DFT results

| Compound | Space group | System | Functional | Remark | Result | experimental value |
|---|---|---|---|---|---|---|
| SnGeS₃ | P2₁/c, #14 | vacancy on the germanium sublattice (V_Ge), in the growth regime where the defect forms most readily | r2SCAN+rVV10 with HSE06 band edges | further charges may be stable | formation energy (charge +2, Fermi level at VBM) 1.27 eV; formation energy (charge 0, Fermi level at VBM) 2.37 eV; formation energy (charge -1, Fermi level at VBM) 3.48 eV; formation energy (charge -2, Fermi level at VBM) 3.68 eV; formation energy (charge -4, Fermi level at VBM) 5.30 eV | - |
| SrTe₂F₁₀ | C2/c, #15 | - | r2SCAN+rVV10 | - | exfoliation energy per unit area 28.4 meV/Å²; exfoliation energy 49 meV/atom; monolayer IP 7.88 eV | - |
| (100) Heusler AgAuZn₂ surface | - | terminated by a half-occupied layer of Zn over AgAu | r²SCAN | - | WF 4.3 eV | - |
| alpha-quartz SiO₂ | - | arsenic–phosphorus defect pair (As_Si–P_Si) | HSE06 | - | association energy for Fermi energy at the valence band edge (> 0 is attractive) -1.21 eV | - |
| (111̄) Cu₂B₂SeS₃ surface | C2, #5 | terminated by S over CuB, from the bulk band edges | HSE06 | - | VBM depth below vacuum 5.7 eV | - |
| Ga₂GeSe | I4̄2d, #122 | magnesium at the gallium position (Mg_Ga), in the growth regime where the defect forms most readily | r2SCAN with HSE06 band edges | - | formation energy (charge 0, Fermi level at VBM) 1.89 eV; formation energy (charge -1, Fermi level at VBM) 2.18 eV | - |
| Cu₂ScGaO₄ | P3̄m1, #164 | silicon at the gallium position (Si_Ga), in the growth regime where the defect forms most readily | r2SCAN with HSE06 band edges | - | formation energy (charge +1, Fermi level at VBM) 1.11 eV; formation energy (charge 0, Fermi level at VBM) 3.57 eV | - |
| 2H-MoSeS | P63mc | Se vacancy | r2SCAN+rVV10 with HSE06 band edges | - | (-/0) acceptor level above the valence band 0.88 eV; (-/0) acceptor level below the conduction band 0.48 eV | - |
| TiRu3O8 | Immm | (011) surface, ending in O over O and 2 Ru | r²SCAN | - | WF 5.9 eV | - |
| defect chalcopyrite ZnGa₂Te₄ | - | vacancy on the tellurium sublattice (V_Te), in the growth regime where the defect forms most readily | r2SCAN+rVV10 with HSE06 band edges | - | formation energy (charge +2, Fermi level at VBM) 1.41 eV; formation energy (charge +1, Fermi level at VBM) 1.99 eV; formation energy (charge 0, Fermi level at VBM) 1.98 eV; formation energy (charge -1, Fermi level at VBM) 3.26 eV; formation energy (charge -2, Fermi level at VBM) 4.70 eV | - |
| wurtzite ZnS | P63mc | N on S's site | r2SCAN with HSE06 band edges | further charges may be stable | number of unpaired electrons (q = 0) 1; number of unpaired electrons (q = -1) 0.00 | - |
| (101̄2) Pb₅(PO₄)₃Cl surface | P6₃/m, #176 | terminated by O (out of Pb₂O) over a half-occupied layer of Pb₂O₂, O, a half-occupied layer of Pb₂P₂O₂, a half-occupied layer of Pb₂O₂, 2 Pb (out of Pb₂O) and O, from the bulk band edges | HSE06 | - | electron affinity (EA) 2.3 eV | - |
| La2HfSe5 | Pnma | (100) surface, ending in Se over Se and 2 La, from the bulk band edges | HSE06 | - | electron affinity (EA) 3.3 eV | - |
| diamond cubic Si | Fd-3m | Zn on Si's site next to interstitial Si | r²SCAN | Zn_Si–Si_i(+2) has rearranged away from the named sites; Zn_Si–Si_i(+1) has rearranged away from the named sites | (+/2+) double donor level above the valence band 0.02 eV | - |
| (001) Y₄MgZn₃ surface | Pmmm, #47 | terminated by YMg over Zn | r²SCAN | - | WF 4.0 eV | - |
| Ge2ON2 | Cmc21 | - | r²SCAN | - | energy above the convex hull 4 meV/atom; cohesion energy 4.69 eV per atom; calculated density 4.55 g/cm3 | - |
| BeSiP₂ | I4̄2d, #122 | phosphorus on the silicon site (P_Si), in the growth regime where the defect forms most readily | r2SCAN with HSE06 band edges | - | formation energy (charge +1, Fermi level at VBM) -0.48 eV; formation energy (charge 0, Fermi level at VBM) 1.32 eV | - |
| (011) K₂CdSb(SH)S₃ surface | P1̄, #2 | terminated by SH over K, from the bulk band edges | HSE06 | - | electron affinity (EA) 1.8 eV | - |
| (112) Pt₃Sb surface | I4/mmm, #139 | terminated by a half-occupied layer of Pt over Pt | r²SCAN | - | perpendicular relaxation of the outermost platinum atoms away from the slab's central plane -1.84 angstrom | - |
| (010) BaAu₂SbAs surface | P2₁/m, #11 | terminated by BaAu₂SbAs over BaAu₂SbAs | r2SCAN+rVV10 | - | WF 4.0 eV | - |
| CaAs₂O₆ | P3̄1m, #162 | chlorine at the oxygen position (Cl_O) | r2SCAN with HSE06 band edges | - | zero-phonon energy for hole capture at a centre of charge 0 4.50 eV; dFC (hole capture, initial charge state 0) 1.48 eV; average phonon energy ⟨ħω⟩ for hole trapping at a defect of charge 0 65 meV; lower bound on the electron–phonon coupling strength (Huang–Rhys S) for hole capture at defect charge 0 22.9; classical hole capture barrier from the configuration coordinate diagram (initial charge 0) 1.54 eV; luminescence band maximum for radiative capture of a hole by the defect with charge 0 3.02 eV | - |
| (112̄0) 3R-LaCuO₂ surface | - | terminated by LaCuO₂ over LaCuO₂, from the bulk band edges | HSE06 | - | VBM depth below vacuum 4.7 eV | - |
| InAlO3 | P63/mmc | O vacancy, site 4f at 1/3 2/3 0.09 | r2SCAN with HSE06 band edges | further charges may be stable | (+/2+) double donor level above the valence band 2.43 eV; (+/2+) double donor level below the conduction band 1.62 eV; (0/+) donor level above the valence band 2.77 eV; (0/+) donor level below the conduction band 1.29 eV | - |
| CuAlSeS | Cc | (11-1) surface, ending in Se over Al, Se and Al, from the bulk band edges | HSE06 | - | electron affinity (EA) 3.5 eV | - |
| BaMgO2 | Cmcm | Ba vacancy, in the growth that favours it most | r2SCAN with HSE06 band edges | further charges may be stable | formation energy (charge +2, Fermi level at VBM) 4.62 eV; formation energy (charge 0, Fermi level at VBM) 4.20 eV; formation energy (charge -1, Fermi level at VBM) 4.27 eV; formation energy (charge -2, Fermi level at VBM) 5.48 eV | - |
| AuAlTe₂ | P4₂/m, #84 | vacancy on the tellurium sublattice (V_Te), in the growth regime where the defect forms most readily | r2SCAN+rVV10 with HSE06 band edges | further charges may be stable | formation energy (charge +1, Fermi level at VBM) 0.93 eV; formation energy (charge 0, Fermi level at VBM) 0.95 eV | - |
| fcc Cu | - | V_Cu-mediated In_Cu diffusion | r²SCAN | - | ΔEm for 3D migration 0.85 eV; highest transition-state energy among solute hops 0.43 eV; Ea for diffusion 1.69 eV; vacancy formation energy 1.18 eV; solute–vacancy binding energy Eb (Eb > 0 for attraction) 0.34 eV | Cu (phase not stated): activation energy of diffusion 189 kJ/mol (for In, 949 to 1119 K, interdiffusion, dilute limit) |
| CdZn₃Te₄ | P4̄3m, #215 | - | r2SCAN+rVV10 with HSE06 band edges | - | p-type pinning level above the valence band edge -0.52 eV; n-type doping limit (E_CBM − EF) 0.24 eV | - |
| wurtzite AlN | - | calcium–hafnium defect pair (Ca_Al–Hf_Al) | PBE0 | - | (+/2+) double donor level above the valence band 0.54 eV; (0/+) donor level above the valence band 1.00 eV; (-/0) acceptor level above the valence band 5.72 eV | - |
| Sc₂Ge₀.₅Si₁.₅O₇ | C2/m, #12 | random substitutional alloy | r²SCAN | - | V/N 12 Å^3/atom | - |
| Ca₂Zr₃O₈ | C2/m, #12 | aluminum at the zirconium position (Al_Zr), 2a site at (0, 0, 0) | r2SCAN with HSE06 band edges | further charges may be stable | number of unpaired electrons (q = +1) 0.00; number of unpaired electrons (q = 0) 1; number of unpaired electrons (q = -1) 0.00 | - |
| Ti7NbN8 | Fm-3m | neutral N vacancy, site 24e at 0.25 0 0, N-rich | r²SCAN | - | ΔEf without atomic relaxation 2.95 eV; net magnetic moment change Δμ 0.0 μB | - |